4H-SiC (space group P6₃mc) in which N replaces 6.25% of the Si atoms (3.0×10²¹ cm⁻³), periodic neutral impurity centers of C_1h symmetry, pseudo-cubic site with a first shell of 4 C, pristine r2SCAN lattice vectors, non-SOC calculation by HSE06 on r²SCAN geometries (remark: not checked against measurements; another form is close in energy, and other methods may prefer it) → shift on doping of the lowest level into which the conduction band edge splits (minority spin) 0.043 eV, spectral weight of the lowest level into which the conduction band edge splits (minority spin) 28 %, shift on doping of the second-lowest level into which the conduction band edge splits (minority spin) 0.157 eV, spectral weight of the second-lowest level into which the conduction band edge splits (minority spin) 25 %, shift on doping of the third-lowest level into which the conduction band edge splits (minority spin) 0.250 eV, spectral weight of the third-lowest level into which the conduction band edge splits (minority spin) 27 %
Fd-3m germanium host with silicon impurities at 3.12% occupancy of the Ge site (1.4×10²¹ cm⁻³), periodic dopants in the neutral charge state, undoped r2SCAN lattice vectors, spin-orbit effects omitted, bottom of the conduction band taken at L by LAK on r²SCAN geometries (remark: not checked against measurements) → shift on doping of the lowest level into which the conduction band edge splits -0.019 eV, spectral weight of the lowest level into which the conduction band edge splits 74 %, shift on doping of the second-lowest level into which the conduction band edge splits 0.086 eV, spectral weight of the second-lowest level into which the conduction band edge splits 25 %
F-43m 3C-SiC with 0.926% Bi occupancy of the C site (4.5×10²⁰ cm⁻³), neutral dopants on a regular lattice, r2SCAN cell of the dopant-free crystal, SOC off by TASK on r²SCAN geometries (remark: not checked against measurements) → shift on doping of the lowest level into which the conduction band edge splits -0.273 eV, spectral weight of the lowest level into which the conduction band edge splits 32 %, shift on doping of the second-lowest level into which the conduction band edge splits 0.029 eV, spectral weight of the second-lowest level into which the conduction band edge splits 66 %
InP (F-43m) with S on 3.7% of the P sites (7.3×10²⁰ cm⁻³), periodic array of neutral dopants, at the undoped r2SCAN+rVV10 lattice, no spin-orbit coupling by LAK on r²SCAN geometries (remark: not checked against measurements) → shift on doping of the lowest level into which the conduction band edge splits -0.164 eV, spectral weight of the lowest level into which the conduction band edge splits 89 %, shift on doping of the second-lowest level into which the conduction band edge splits 0.461 eV, spectral weight of the second-lowest level into which the conduction band edge splits 10 %
InP:O (F-43m, [O] = 1.2×10²¹ cm⁻³, 6.25% of the P sublattice), without spin-orbit coupling, r2SCAN+rVV10 cell size and shape kept as before doping, periodically spaced neutral dopants by r2SCAN (remark: not checked against measurements; its carriers are neither clearly free nor bound; the conduction band edge is ill-defined) → shift on doping of the lowest level into which the conduction band edge splits -0.969 eV, spectral weight of the lowest level into which the conduction band edge splits 61 %, shift on doping of the second-lowest level into which the conduction band edge splits 0.872 eV, spectral weight of the second-lowest level into which the conduction band edge splits 28 %, shift on doping of the third-lowest level into which the conduction band edge splits 1.463 eV, spectral weight of the third-lowest level into which the conduction band edge splits 7 %
4H-SiC (space group P6₃mc) in which Al replaces 6.25% of the C atoms (3.0×10²¹ cm⁻³), periodically repeated neutral dopants, h site coordinated by 4 Si, r2SCAN lattice constants of the pristine host, site symmetry 3m, no SOC by r2SCAN (remark: not checked against measurements; another form is close in energy, and other methods may prefer it; the conduction band edge is ill-defined) → shift on doping of the lowest level into which the conduction band edge splits (majority spin) -1.818 eV, spectral weight of the lowest level into which the conduction band edge splits (majority spin) 8 %, shift on doping of the second-lowest level into which the conduction band edge splits (majority spin) -0.440 eV, spectral weight of the second-lowest level into which the conduction band edge splits (majority spin) 10 %, shift on doping of the third-lowest level into which the conduction band edge splits (majority spin) -0.166 eV, spectral weight of the third-lowest level into which the conduction band edge splits (majority spin) 28 %
4H-SiC (P63mc) with Ga on 6.25% of the Si sites (3.0×10²¹ cm⁻³), periodic array of neutral dopants, site beside 4 C (hexagonal), at the undoped r2SCAN lattice, site symmetry 3m, no spin-orbit coupling by HSE06 on r²SCAN geometries (remark: not checked against measurements; another form is close in energy, and other methods may prefer it; its carriers are neither clearly free nor bound) → shift on doping of the lowest level into which the conduction band edge splits (minority spin) 0.051 eV, spectral weight of the lowest level into which the conduction band edge splits (minority spin) 25 %, shift on doping of the second-lowest level into which the conduction band edge splits (minority spin) 0.135 eV, spectral weight of the second-lowest level into which the conduction band edge splits (minority spin) 40 %, shift on doping of the third-lowest level into which the conduction band edge splits (minority spin) 0.358 eV, spectral weight of the third-lowest level into which the conduction band edge splits (minority spin) 24 %
4H-SiC (space group P6₃mc) in which Sn replaces 6.25% of the Si atoms (3.0×10²¹ cm⁻³), periodically repeated neutral dopants, h site coordinated by 4 C, r2SCAN lattice constants of the pristine host, site symmetry 3m, no SOC by HSE06 on r²SCAN geometries (remark: not checked against measurements; another form is close in energy, and other methods may prefer it) → shift on doping of the lowest level into which the conduction band edge splits -0.094 eV, spectral weight of the lowest level into which the conduction band edge splits 23 %, shift on doping of the second-lowest level into which the conduction band edge splits 0.050 eV, spectral weight of the second-lowest level into which the conduction band edge splits 44 %, shift on doping of the third-lowest level into which the conduction band edge splits 0.229 eV, spectral weight of the third-lowest level into which the conduction band edge splits 19 %
InGaZnO4 (R3m) with Sb on 25% of the Ga sites (3.1×10²¹ cm⁻³), crystal with Ga and Zn in separate layers, periodic array of neutral dopants, at the undoped r2SCAN lattice, no spin-orbit coupling by LAK on r²SCAN geometries (remark: not checked against measurements; the conduction band edge is ill-defined) → shift on doping of the lowest level into which the conduction band edge splits -1.281 eV, spectral weight of the lowest level into which the conduction band edge splits 63 %, shift on doping of the second-lowest level into which the conduction band edge splits 1.240 eV, spectral weight of the second-lowest level into which the conduction band edge splits 34 %
InGaZnO4 in the R3m structure with 25% B occupancy of the Ga positions (dopant density 3.1×10²¹ cm⁻³), crystal with Ga and Zn in separate layers, periodic array of neutral dopants, at the undoped r2SCAN lattice, site symmetry 3m, no spin-orbit coupling by r2SCAN (remark: not checked against measurements) → shift on doping of the lowest level into which the conduction band edge splits -0.069 eV, spectral weight of the lowest level into which the conduction band edge splits 81 %, shift on doping of the second-lowest level into which the conduction band edge splits 2.467 eV, spectral weight of the second-lowest level into which the conduction band edge splits 7 %
SiGe:N (F-43m, N_N = 7.3×10²⁰ cm⁻³, 3.12% of Ge sites), ordered alloy, periodic dopants (q = 0, site sym. 3m), undoped r2SCAN cell, w/o SOC by LAK on r²SCAN geometries (remark: not checked against measurements; the conduction band edge is ill-defined) → shift on doping of the lowest level into which the conduction band edge splits (minority spin) -0.191 eV, spectral weight of the lowest level into which the conduction band edge splits (minority spin) 37 %, shift on doping of the second-lowest level into which the conduction band edge splits (minority spin) 0.072 eV, spectral weight of the second-lowest level into which the conduction band edge splits (minority spin) 19 %, shift on doping of the third-lowest level into which the conduction band edge splits (minority spin) 0.169 eV, spectral weight of the third-lowest level into which the conduction band edge splits (minority spin) 36 %
P-doped 4H-SiC (P6₃mc, 1.56% of C sites substituted, 7.6×10²⁰ cm⁻³), periodically repeated neutral dopants, h site coordinated by 4 Si, r2SCAN lattice constants of the pristine host, site symmetry 3m, no SOC by HSE06 on r²SCAN geometries (remark: not checked against measurements; another form is close in energy, and other methods may prefer it) → shift on doping of the lowest level into which the conduction band edge splits -0.250 eV, spectral weight of the lowest level into which the conduction band edge splits 28 %, shift on doping of the second-lowest level into which the conduction band edge splits -0.035 eV, spectral weight of the second-lowest level into which the conduction band edge splits 72 %
2H-MoSe2 (P63/mmc) containing 2.0×10²¹ cm⁻³ substitutional Br_Se defects (6.25% of Se sites), bulk layered material, ordered neutral dopants, lattice constants fixed at pristine r2SCAN+rVV10 values, SOC neglected by TASK on r²SCAN+rVV10 geometries (remark: not checked against measurements; its carriers are neither clearly free nor bound; the conduction band edge is ill-defined) → shift on doping of the lowest level into which the conduction band edge splits (majority spin) -0.612 eV, spectral weight of the lowest level into which the conduction band edge splits (majority spin) 16 %, shift on doping of the second-lowest level into which the conduction band edge splits (majority spin) -0.194 eV, spectral weight of the second-lowest level into which the conduction band edge splits (majority spin) 48 %, shift on doping of the third-lowest level into which the conduction band edge splits (majority spin) -0.132 eV, spectral weight of the third-lowest level into which the conduction band edge splits (majority spin) 9 %
SiGe (F-43m) with C on 3.7% of the Ge sites (8.7×10²⁰ cm⁻³), ordered alloy, periodic array of neutral dopants, at the undoped r2SCAN lattice, no spin-orbit coupling by LAK on r²SCAN geometries (remark: not checked against measurements) → shift on doping of the lowest level into which the conduction band edge splits -0.071 eV, spectral weight of the lowest level into which the conduction band edge splits 71 %, shift on doping of the second-lowest level into which the conduction band edge splits 0.040 eV, spectral weight of the second-lowest level into which the conduction band edge splits 23 %
2H-WSe2 (P63/mmc) with N on 2.08% of the Se sites (6.7×10²⁰ cm⁻³), bulk layered crystal, periodic array of neutral dopants, at the undoped r2SCAN+rVV10 lattice, no spin-orbit coupling by TASK on r²SCAN+rVV10 geometries (remark: not checked against measurements; its carriers are neither clearly free nor bound) → shift on doping of the lowest level into which the conduction band edge splits (minority spin) 0.004 eV, spectral weight of the lowest level into which the conduction band edge splits (minority spin) 40 %, shift on doping of the second-lowest level into which the conduction band edge splits (minority spin) 0.104 eV, spectral weight of the second-lowest level into which the conduction band edge splits (minority spin) 45 %
Ge (Fd-3m) with Bi on 1.56% of the Ge sites (6.8×10²⁰ cm⁻³), periodic array of neutral dopants, at the undoped r2SCAN lattice, no spin-orbit coupling, conduction band edge taken at L by LAK on r²SCAN geometries (remark: not checked against measurements) → shift on doping of the lowest level into which the conduction band edge splits -0.267 eV, spectral weight of the lowest level into which the conduction band edge splits 19 %, shift on doping of the second-lowest level into which the conduction band edge splits -0.034 eV, spectral weight of the second-lowest level into which the conduction band edge splits 75 %
Ta-substituted ZnO (P63mc, Zn-site dopant fraction 2.08%, dopant density 8.8×10²⁰ cm⁻³), non-SOC calculation, ordered array of charge-neutral dopants, undoped r2SCAN cell parameters, dopant point group 3m by TASK on r²SCAN geometries (remark: not checked against measurements) → shift on doping of the lowest level into which the conduction band edge splits -0.928 eV, spectral weight of the lowest level into which the conduction band edge splits 34 %, shift on doping of the second-lowest level into which the conduction band edge splits 0.537 eV, spectral weight of the second-lowest level into which the conduction band edge splits 61 %
β-Ga2O3 (C2/m) with substitutional Sb_Ga at a concentration of 3.2×10²¹ cm⁻³ (8.33% of Ga sites), periodic supercell, dopant charge state q = 0, site next to 6 O, undoped r2SCAN cell parameters, site point group m, SOC not included by HSE06 on r²SCAN geometries (remark: not checked against measurements; the conduction band edge is ill-defined) → shift on doping of the lowest level into which the conduction band edge splits -2.151 eV, spectral weight of the lowest level into which the conduction band edge splits 46 %, shift on doping of the second-lowest level into which the conduction band edge splits 0.919 eV, spectral weight of the second-lowest level into which the conduction band edge splits 51 %
2H-WS2 (P63/mmc) containing 2.3×10²¹ cm⁻³ substitutional Ta_W defects (12.5% of W sites), bulk layered material, ordered neutral dopants, lattice constants fixed at pristine r2SCAN+rVV10 values, SOC neglected by LAK on r²SCAN+rVV10 geometries (remark: not checked against measurements) → shift on doping of the lowest level into which the conduction band edge splits 0.087 eV, spectral weight of the lowest level into which the conduction band edge splits 66 %, shift on doping of the second-lowest level into which the conduction band edge splits 0.161 eV, spectral weight of the second-lowest level into which the conduction band edge splits 26 %
SiGe:N (F-43m, N_N = 8.7×10²⁰ cm⁻³, 3.7% of Ge sites), ordered alloy, periodic dopants (q = 0, site sym. 3m), undoped r2SCAN cell, w/o SOC by LAK on r²SCAN geometries (remark: not checked against measurements; another form is close in energy, and other methods may prefer it; the conduction band edge is ill-defined) → shift on doping of the lowest level into which the conduction band edge splits (majority spin) -0.197 eV, spectral weight of the lowest level into which the conduction band edge splits (majority spin) 40 %, shift on doping of the second-lowest level into which the conduction band edge splits (majority spin) 0.157 eV, spectral weight of the second-lowest level into which the conduction band edge splits (majority spin) 45 %, shift on doping of the third-lowest level into which the conduction band edge splits (majority spin) 0.474 eV, spectral weight of the third-lowest level into which the conduction band edge splits (majority spin) 7 %
F-43m 3C-SiC with N impurities filling 3.12% of the Si sites (N_N = 1.5×10²¹ cm⁻³), non-SOC calculation, ordered array of charge-neutral dopants, undoped r2SCAN cell parameters, dopant point group 3m by TASK on r²SCAN geometries (remark: not checked against measurements) → shift on doping of the lowest level into which the conduction band edge splits (minority spin) -0.130 eV, spectral weight of the lowest level into which the conduction band edge splits (minority spin) 20 %, shift on doping of the second-lowest level into which the conduction band edge splits (minority spin) 0.158 eV, spectral weight of the second-lowest level into which the conduction band edge splits (minority spin) 65 %, shift on doping of the third-lowest level into which the conduction band edge splits (minority spin) 0.377 eV, spectral weight of the third-lowest level into which the conduction band edge splits (minority spin) 10 %
4H-SiC (space group P6₃mc) in which Te replaces 6.25% of the Si atoms (3.0×10²¹ cm⁻³), periodic neutral impurity centers of C_1h symmetry, pseudo-cubic site with a first shell of 4 C, pristine r2SCAN lattice vectors, non-SOC calculation by r2SCAN (remark: not checked against measurements; its carriers are neither clearly free nor bound; the conduction band edge is ill-defined) → shift on doping of the lowest level into which the conduction band edge splits -1.603 eV, spectral weight of the lowest level into which the conduction band edge splits 14 %, shift on doping of the second-lowest level into which the conduction band edge splits -0.203 eV, spectral weight of the second-lowest level into which the conduction band edge splits 32 %, shift on doping of the third-lowest level into which the conduction band edge splits -0.072 eV, spectral weight of the third-lowest level into which the conduction band edge splits 18 %
F-43m 3C-SiC with Bi impurities filling 3.12% of the C sites (N_Bi = 1.5×10²¹ cm⁻³), neutral dopants on a regular lattice, r2SCAN cell of the dopant-free crystal, SOC off by r2SCAN (remark: not checked against measurements) → shift on doping of the lowest level into which the conduction band edge splits -0.648 eV, spectral weight of the lowest level into which the conduction band edge splits 31 %, shift on doping of the second-lowest level into which the conduction band edge splits 0.121 eV, spectral weight of the second-lowest level into which the conduction band edge splits 65 %
GaAs:C (F-43m, N_C = 6.9×10²⁰ cm⁻³, 3.12% of Ga sites), neutral dopants on a regular lattice, r2SCAN cell of the dopant-free crystal, SOC off by r2SCAN (remark: not checked against measurements; its carriers are neither clearly free nor bound; the conduction band edge is ill-defined) → shift on doping of the lowest level into which the conduction band edge splits -0.715 eV, spectral weight of the lowest level into which the conduction band edge splits 37 %, shift on doping of the second-lowest level into which the conduction band edge splits 0.182 eV, spectral weight of the second-lowest level into which the conduction band edge splits 55 %
Si3Ge (P-4m2) with Te on 6.25% of the Ge sites (7.5×10²⁰ cm⁻³), ordered alloy, periodic array of neutral dopants, at the undoped r2SCAN lattice, no spin-orbit coupling by HSE06 on r²SCAN geometries (remark: not checked against measurements) → shift on doping of the lowest level into which the conduction band edge splits -0.416 eV, spectral weight of the lowest level into which the conduction band edge splits 79 %, shift on doping of the second-lowest level into which the conduction band edge splits 0.205 eV, spectral weight of the second-lowest level into which the conduction band edge splits 16 %
InAs:O (F-43m, N_O = 5.6×10²⁰ cm⁻³, 3.12% of As sites), without spin-orbit coupling, r2SCAN+rVV10 cell size and shape kept as before doping, periodically spaced neutral dopants by r2SCAN (remark: not checked against measurements; its carriers are neither clearly free nor bound; the conduction band edge is ill-defined) → shift on doping of the lowest level into which the conduction band edge splits -0.512 eV, spectral weight of the lowest level into which the conduction band edge splits 69 %, shift on doping of the second-lowest level into which the conduction band edge splits 0.731 eV, spectral weight of the second-lowest level into which the conduction band edge splits 24 %
tin-doped germanium (Fd-3m) with a substitutional dopant concentration of 6.8×10²⁰ cm⁻³ (1.56 at.%), periodic dopants in the neutral charge state, undoped r2SCAN lattice vectors, spin-orbit effects omitted, bottom of the conduction band taken at L by TASK on r²SCAN geometries (remark: not checked against measurements) → shift on doping of the lowest level into which the conduction band edge splits -0.004 eV, spectral weight of the lowest level into which the conduction band edge splits 74 %, shift on doping of the second-lowest level into which the conduction band edge splits 0.135 eV, spectral weight of the second-lowest level into which the conduction band edge splits 19 %
InP (F-43m) with C on 3.7% of the In sites (7.3×10²⁰ cm⁻³), periodic array of neutral dopants, at the undoped r2SCAN+rVV10 lattice, site symmetry 3m, no spin-orbit coupling by r2SCAN (remark: not checked against measurements; another form is close in energy, and other methods may prefer it; the conduction band edge is ill-defined) → shift on doping of the lowest level into which the conduction band edge splits (minority spin) -0.393 eV, spectral weight of the lowest level into which the conduction band edge splits (minority spin) 40 %, shift on doping of the second-lowest level into which the conduction band edge splits (minority spin) 0.074 eV, spectral weight of the second-lowest level into which the conduction band edge splits (minority spin) 20 %, shift on doping of the third-lowest level into which the conduction band edge splits (minority spin) 0.430 eV, spectral weight of the third-lowest level into which the conduction band edge splits (minority spin) 32 %
2H-MoS2 (P63/mmc) containing 2.3×10²¹ cm⁻³ substitutional Nb_Mo defects (12.5% of Mo sites), bulk layered material, ordered neutral dopants, lattice constants fixed at pristine r2SCAN+rVV10 values, SOC neglected by HSE06 on r²SCAN+rVV10 geometries (remark: not checked against measurements) → shift on doping of the lowest level into which the conduction band edge splits 0.083 eV, spectral weight of the lowest level into which the conduction band edge splits 73 %, shift on doping of the second-lowest level into which the conduction band edge splits 0.175 eV, spectral weight of the second-lowest level into which the conduction band edge splits 18 %
2H-MoSe2 (P63/mmc) containing 2.0×10²¹ cm⁻³ substitutional Ta_Mo defects (12.5% of Mo sites), bulk layered material, ordered neutral dopants, lattice constants fixed at pristine r2SCAN+rVV10 values, SOC neglected by LAK on r²SCAN+rVV10 geometries (remark: not checked against measurements) → shift on doping of the lowest level into which the conduction band edge splits (minority spin) 0.089 eV, spectral weight of the lowest level into which the conduction band edge splits (minority spin) 77 %, shift on doping of the second-lowest level into which the conduction band edge splits (minority spin) 0.217 eV, spectral weight of the second-lowest level into which the conduction band edge splits (minority spin) 14 %
4H-SiC (space group P6₃mc) in which N replaces 6.25% of the C atoms (3.0×10²¹ cm⁻³), neutral impurity under periodic boundary conditions, cubic-like (k) site surrounded by 4 Si, site-symmetry group 3m, cell held at the undoped r2SCAN lattice, without spin-orbit coupling by TASK on r²SCAN geometries (remark: not checked against measurements; another form is close in energy, and other methods may prefer it; the conduction band edge is ill-defined) → shift on doping of the lowest level into which the conduction band edge splits -0.920 eV, spectral weight of the lowest level into which the conduction band edge splits 26 %, shift on doping of the second-lowest level into which the conduction band edge splits -0.047 eV, spectral weight of the second-lowest level into which the conduction band edge splits 65 %
Si3Ge (P-4m2) with Te on 2.08% of the Ge sites (2.5×10²⁰ cm⁻³), ordered alloy, periodic array of neutral dopants, at the undoped r2SCAN lattice, no spin-orbit coupling by TASK on r²SCAN geometries (remark: not checked against measurements; its carriers are neither clearly free nor bound; the conduction band edge is ill-defined) → shift on doping of the lowest level into which the conduction band edge splits -0.213 eV, spectral weight of the lowest level into which the conduction band edge splits 79 %, shift on doping of the second-lowest level into which the conduction band edge splits 0.248 eV, spectral weight of the second-lowest level into which the conduction band edge splits 13 %